DFT results

According to RPBE//r2SCAN+rVV10, the ligand transfer F* + AlCl(CH3)2 → Cl* + AlF(CH3)2, which hands Cl to a top Zr atom (originally bonded to 5 F and 3 O; already with 2 Cl in place of as many F) on fluorinated monoclinic ZrO2(-111) surface at a F coverage of 18.0 nm⁻² (1.33 nm² cell) (remark: r2SCAN+rVV10 missed its lab check on barriers; the starting surface has a lower form; the surface is metastable, as it has a lower form) has a ΔE‡ relative to the adsorbed state of 0.93 eV, a saddle-point energy relative to the separated reactants of 0.93 eV and a reverse activation energy from the adsorbed products of 0.55 eV.
At the HSE06 hybrid DFT level, the hydrogen-strontium pair (H_i–Sr_Hf) in hafnium oxide (HfO2) (Pca21) (in its lowest form at each charge) (remark: not checked against measurements) shows a thermodynamic transition level ε(-1/-3) relative to the valence band maximum at a hydrostatic volumetric strain of -1.5% of 4.166 eV, a thermodynamic transition level ε(-1/-3) relative to the valence band maximum at a hydrostatic volumetric strain of +1.5% of 4.119 eV, a (-1/-3) charge transition level above the VBM at -2% biaxial strain in the (001) plane of 4.061 eV, a (-1/-3) charge transition level above the VBM at +2% biaxial strain in the (001) plane of 4.187 eV, a (-1/-3) charge transition level above the VBM at -1% strain under uniaxial stress along [100] of 4.120 eV and a (-1/-3) charge transition level above the VBM at +1% strain under uniaxial stress along [100] of 4.157 eV.